Calculated properties

* amorphous SiO₂ (OH/Si = 1/6, modeled as Si₃₆O₇₅H₆), reaction Si-O + NH3 → Si-NH2 + H-O of one molecule with one Si-O bond, at one 1.63 Å bond picked for a low transition state, with the attacked Si bonded to 4 O, and the leaving O to 2 Si at an angle of 138° to the bond: rev-vdW-DF2 on r2SCAN+rVV10 geometries (remark: not checked against measurements; the glass is a bond-switching model) encounter complex energy relative to the infinitely separated molecule and glass -0.50 eV
* OSG network (SiCOH) of composition Si₂₂C₂₂O₃₃H₆₆ with as many CH3 groups as silicon atoms, reaction Si-CH3 + H2 → Si-H + CH4 of one molecule with one Si-CH3 bond, at one 1.85 Å bond picked for a low product, with the attacked Si bonded to 3 O and 1 C, and the leaving C to 3 H and 1 Si at angles of 110°, 110° and 113° to the bond: r2SCAN+rVV10 (remark: not checked against measurements; the glass is a bond-switching model) encounter complex energy relative to the infinitely separated molecule and glass 0.03 eV